Simulation summary

Ga2PAs (space group No. 3), neutral As-on-P antisite defect (As_P) (site 2 of 2), 32 atoms per supercell / GGA-PBEsol / average nearest-neighbor outward relaxation at the defect site: 0.068 Å / maximum host-atom displacement: 0.068 Å
MgCd4ZnS6 (space group No. 156), neutral S-site vacancy (V_S) (site 2 of 6), 36 atoms per supercell / r²SCAN / average nearest-neighbor outward relaxation at the defect site: -0.452 Å / maximum host-atom displacement: 0.639 Å
MgZnAl4O8 (space group No. 216), neutral O-site vacancy (V_O) (next to 3 Al and 1 Zn), 28 atoms per supercell / GGA-PBEsol / average nearest-neighbor outward relaxation at the defect site: -0.090 Å / maximum host-atom displacement: 0.455 Å
Ge3Si3N8 (space group No. 44), neutral N-site vacancy (V_N) (site 1 of 4), 28 atoms per supercell / GGA-PBE / average nearest-neighbor outward relaxation at the defect site: 0.011 Å / maximum host-atom displacement: 0.165 Å
In3Ga4As3Sb4 (space group No. 8), neutral In-site vacancy (V_In) (next to 4 As), 42 atoms per supercell / GGA-PBE / average nearest-neighbor outward relaxation at the defect site: -0.298 Å / maximum host-atom displacement: 0.414 Å
HInO2 (space group No. 31), neutral In-site vacancy (V_In), 32 atoms per supercell / GGA-PBE / average nearest-neighbor outward relaxation at the defect site: 0.156 Å / maximum host-atom displacement: 0.237 Å
TiMoCo6 (space group No. 187), neutral Ti-on-Co antisite defect (Ti_Co) (site 2 of 2), 24 atoms per supercell / GGA-PBE / average nearest-neighbor outward relaxation at the defect site: 0.048 Å / maximum host-atom displacement: 0.139 Å
WMoTe4 (space group P-6m2), neutral Te vacancy (next to 3 Mo), 24-atom cell / rev-vdW-DF2 / average nearest-neighbor outward relaxation at the defect site: -0.082 Å / maximum host-atom displacement: 0.102 Å
ZrTiPt2Sn2 (space group No. 160), neutral Pt-on-Ti antisite defect (Pt_Ti), 24 atoms per supercell / r²SCAN / average nearest-neighbor outward relaxation at the defect site: 0.056 Å / maximum host-atom displacement: 0.059 Å
SnGe3Si8 (space group No. 156), neutral Ge-site vacancy (V_Ge) (site 2 of 3), 36 atoms per supercell / GGA-PBE / average nearest-neighbor outward relaxation at the defect site: -0.349 Å / maximum host-atom displacement: 0.699 Å
Sc3In2N5 (space group No. 166), neutral N-site vacancy (V_N) (next to 6 In), 30 atoms per supercell / GGA-PBEsol / average nearest-neighbor outward relaxation at the defect site: 0.019 Å / maximum host-atom displacement: 0.047 Å
TaNbSi2C4 (space group No. 156), neutral C-site vacancy (V_C) (next to 3 Si and 1 Ta), 32 atoms per supercell / GGA-PBEsol / average nearest-neighbor outward relaxation at the defect site: -0.107 Å / maximum host-atom displacement: 0.311 Å
ScAlN2 (space group R-3m), neutral Sc vacancy, under +2% of biaxial strain in the (0001) plane ({111} on the underlying cubic axes), 32-atom cell / DFT-LDA / average nearest-neighbor outward relaxation at the defect site: 0.104 Å / maximum host-atom displacement: 0.112 Å
cochromite (CoCr2O4), neutral Co-site vacancy (V_Co), 28 atoms per supercell / r²SCAN / average nearest-neighbor outward relaxation at the defect site: 0.115 Å / maximum host-atom displacement: 0.115 Å
La7RuPdTe2 (space group No. 8), neutral Ru-on-La antisite defect (Ru_La) (site 1 of 7), 33 atoms per supercell / DFT-LDA / average nearest-neighbor outward relaxation at the defect site: -0.391 Å / maximum host-atom displacement: 0.794 Å
α-cristobalite SiO2 (space group P41212), neutral Si vacancy, 24-atom cell / GGA-PBE / average nearest-neighbor outward relaxation at the defect site: -0.175 Å / maximum host-atom displacement: 0.500 Å
SrCuSb (space group P63/mmc), neutral Sr vacancy, 24-atom cell / r²SCAN / average nearest-neighbor outward relaxation at the defect site: -0.020 Å / maximum host-atom displacement: 0.068 Å
InGaAl2O6 (space group No. 8), neutral In-on-Al antisite defect (In_Al) (site 1 of 2), 30 atoms per supercell / GGA-PBEsol / average nearest-neighbor outward relaxation at the defect site: 0.224 Å / maximum host-atom displacement: 0.234 Å
orthorhombic MgGeN2 (space group Pna21), neutral N vacancy (site 2 of 2), 32-atom cell / GGA-PBEsol / average nearest-neighbor outward relaxation at the defect site: -0.032 Å / maximum host-atom displacement: 0.098 Å
MgZn4O5 (space group R3m), neutral Zn vacancy (site 1 of 4), 30-atom cell / GGA-PBE / average nearest-neighbor outward relaxation at the defect site: 0.241 Å / maximum host-atom displacement: 0.261 Å
Rh3Pb2Se2 (space group No. 166), neutral Pb-site vacancy (V_Pb) (6-fold site), 28 atoms per supercell / GGA-PBEsol / average nearest-neighbor outward relaxation at the defect site: 0.219 Å / maximum host-atom displacement: 0.240 Å
ZnSiPAs (space group No. 160), neutral Zn-site vacancy (V_Zn), 28 atoms per supercell / DFT-LDA / average nearest-neighbor outward relaxation at the defect site: -0.255 Å / maximum host-atom displacement: 0.288 Å
LaAl2Pb2 (space group No. 164), neutral Al-site vacancy (V_Al), 30 atoms per supercell / GGA-PBE / average nearest-neighbor outward relaxation at the defect site: -0.015 Å / maximum host-atom displacement: 0.418 Å
Ba2TiTaO6 (space group No. 123), neutral O-site vacancy (V_O) (next to 1 Ta and 1 Ti), 30 atoms per supercell / GGA-PBEsol / average nearest-neighbor outward relaxation at the defect site: 0.038 Å / maximum host-atom displacement: 0.039 Å